First-principles data

We ran r²SCAN+rVV10 on La4Sb3 (I-43d) and found that its absorption of a small sphere in water (400 to 700 nm) is 13 μm²/μm³ and its absorption of a small sphere in water (700 to 1350 nm) is 10 μm²/μm³.
When Hf4ScN5 (#87) is calculated with DFT (r2SCAN), the absorption of a small sphere in water (400 to 700 nm) is 69 μm²/μm³ and the absorption of a small sphere in water (700 to 1350 nm) is 0.75 μm²/μm³.
We ran DFT (r2SCAN) on Ga3Cu4Ca2Ge (#115) and found that its absorption of a small sphere in water (400 to 700 nm) is 28 μm²/μm³ and its absorption of a small sphere in water (700 to 1350 nm) is 3.7 μm²/μm³.
We ran DFT (r2SCAN) on Zn5Co2La (#71) and found that its absorption of a small sphere in water (400 to 700 nm) is 17 μm²/μm³ and its absorption of a small sphere in water (700 to 1350 nm) is 3.7 μm²/μm³.
When SnCuV2 (#123) is calculated with DFT (r2SCAN), the absorption of a small sphere in water (400 to 700 nm) is 11 μm²/μm³ and the absorption of a small sphere in water (700 to 1350 nm) is 4.7 μm²/μm³.
We ran DFT (r2SCAN) on AlZn3Sc2 (#194) and found that its absorption of a small sphere in water (400 to 700 nm) is 21 μm²/μm³ and its absorption of a small sphere in water (700 to 1350 nm) is 5.6 μm²/μm³.
We ran DFT (r2SCAN) on Sr2Au15Sn2 (R-3m) and found that its absorption of a small sphere in water (400 to 700 nm) is 23 μm²/μm³ and its absorption of a small sphere in water (700 to 1350 nm) is 3.8 μm²/μm³.
When Mo6Ta (#12) is calculated with DFT (r2SCAN), the absorption of a small sphere in water (400 to 700 nm) is 9.4 μm²/μm³ and the absorption of a small sphere in water (700 to 1350 nm) is 4.1 μm²/μm³.
When MgNi3Si2 (P6/mmm) is calculated with DFT (r2SCAN), the absorption of a small sphere in water (400 to 700 nm) is 19 μm²/μm³ and the absorption of a small sphere in water (700 to 1350 nm) is 5.0 μm²/μm³.
When BiMg5La6 (#65) is calculated with DFT (r2SCAN), the absorption of a small sphere in water (400 to 700 nm) is 20 μm²/μm³ and the absorption of a small sphere in water (700 to 1350 nm) is 4.5 μm²/μm³.
We ran r²SCAN+rVV10 on TaTe2 (#62) and found that its absorption of a small sphere in water (400 to 700 nm) is 13 μm²/μm³ and its absorption of a small sphere in water (700 to 1350 nm) is 7.1 μm²/μm³.
We ran DFT (r2SCAN) on RuMoCaP2 (#119) and found that its absorption of a small sphere in water (400 to 700 nm) is 16 μm²/μm³ and its absorption of a small sphere in water (700 to 1350 nm) is 7.2 μm²/μm³.
We ran DFT (r2SCAN) on Y6GeTe2S3 (C2/m) and found that its absorption of a small sphere in water (400 to 700 nm) is 22 μm²/μm³ and its absorption of a small sphere in water (700 to 1350 nm) is 13 μm²/μm³.
We ran DFT (r2SCAN) on Y3ZrIr8 (R3m) and found that its absorption of a small sphere in water (400 to 700 nm) is 9.4 μm²/μm³ and its absorption of a small sphere in water (700 to 1350 nm) is 3.2 μm²/μm³.
When Sr2PtScO6 (Fm-3m) is calculated with DFT (r2SCAN), the absorption of a small sphere in water (400 to 700 nm) is 2.6 μm²/μm³ and the absorption of a small sphere in water (700 to 1350 nm) is 2.7 μm²/μm³.
We ran DFT (r2SCAN) on GaRh3Y2Si4 (#115) and found that its absorption of a small sphere in water (400 to 700 nm) is 19 μm²/μm³ and its absorption of a small sphere in water (700 to 1350 nm) is 6.6 μm²/μm³.
When InAu3Ca4 (#25) is calculated with DFT (r2SCAN), the absorption of a small sphere in water (400 to 700 nm) is 37 μm²/μm³ and the absorption of a small sphere in water (700 to 1350 nm) is 5.7 μm²/μm³.
We ran DFT (r2SCAN) on ZnAu4Pd (#12) and found that its absorption of a small sphere in water (400 to 700 nm) is 24 μm²/μm³ and its absorption of a small sphere in water (700 to 1350 nm) is 3.7 μm²/μm³.
We ran DFT (r2SCAN) on RhNbHf2 (#123) and found that its absorption of a small sphere in water (400 to 700 nm) is 17 μm²/μm³ and its absorption of a small sphere in water (700 to 1350 nm) is 3.9 μm²/μm³.
When Sn4AgIr2 (#166) is calculated with DFT (r2SCAN), the absorption of a small sphere in water (400 to 700 nm) is 17 μm²/μm³ and the absorption of a small sphere in water (700 to 1350 nm) is 5.4 μm²/μm³.
We ran DFT (r2SCAN) on TaFe5 (F-43m) and found that its absorption of a small sphere in water (400 to 700 nm) is 13 μm²/μm³ and its absorption of a small sphere in water (700 to 1350 nm) is 3.6 μm²/μm³.
We ran DFT (r2SCAN) on RuRh2Pt (P4/mmm) and found that its absorption of a small sphere in water (400 to 700 nm) is 6.7 μm²/μm³ and its absorption of a small sphere in water (700 to 1350 nm) is 1.3 μm²/μm³.
When Mn2EuP2 (#164) is calculated with DFT (r2SCAN), the absorption of a small sphere in water (400 to 700 nm) is 11 μm²/μm³ and the absorption of a small sphere in water (700 to 1350 nm) is 4.6 μm²/μm³.
When WRh6Zn5 (Cmmm) is calculated with DFT (r2SCAN), the absorption of a small sphere in water (400 to 700 nm) is 10 μm²/μm³ and the absorption of a small sphere in water (700 to 1350 nm) is 4.4 μm²/μm³.
When CuMg4Sr (#51) is calculated with DFT (r2SCAN), the absorption of a small sphere in water (400 to 700 nm) is 17 μm²/μm³ and the absorption of a small sphere in water (700 to 1350 nm) is 4.1 μm²/μm³.
We ran DFT (r2SCAN) on Cu2TiHfSi4 (#99) and found that its absorption of a small sphere in water (400 to 700 nm) is 13 μm²/μm³ and its absorption of a small sphere in water (700 to 1350 nm) is 4.2 μm²/μm³.
We ran DFT (r2SCAN) on Ni8TiSc3 (#160) and found that its absorption of a small sphere in water (400 to 700 nm) is 16 μm²/μm³ and its absorption of a small sphere in water (700 to 1350 nm) is 2.9 μm²/μm³.
We ran DFT (r2SCAN) on Al4Au3CuSr2 (#115) and found that its absorption of a small sphere in water (400 to 700 nm) is 25 μm²/μm³ and its absorption of a small sphere in water (700 to 1350 nm) is 4.8 μm²/μm³.
When Ta2La3As2N4 (#139) is calculated with DFT (r2SCAN), the absorption of a small sphere in water (400 to 700 nm) is 9.6 μm²/μm³ and the absorption of a small sphere in water (700 to 1350 nm) is 1.7 μm²/μm³.
We ran DFT (r2SCAN) on Zn8Au5Pd (#82) and found that its absorption of a small sphere in water (400 to 700 nm) is 11 μm²/μm³ and its absorption of a small sphere in water (700 to 1350 nm) is 1.4 μm²/μm³.
When Au2Rb4Cs2O (#139) is calculated with DFT (r2SCAN), the absorption of a small sphere in water (400 to 700 nm) is 5.3 μm²/μm³ and the absorption of a small sphere in water (700 to 1350 nm) is 32 μm²/μm³.
We ran r²SCAN+rVV10 on AuLa6As5 (#12) and found that its absorption of a small sphere in water (400 to 700 nm) is 14 μm²/μm³ and its absorption of a small sphere in water (700 to 1350 nm) is 5.8 μm²/μm³.